{"formula": "ordered In0.5Ga0.5N", "sg": "No. 166", "case": "(11-20) slab, 6.3 Å film", "xc": "PET-MAD-S 1.6 (machine-learned potential)", "surface formation energy [J/m^2]": 1.49}
{"formula": "B20 PtAl", "sg": "No. 198", "case": "(001) slab, 7.4 Å film", "xc": "PBE", "surface formation energy [J/m^2]": 1.38}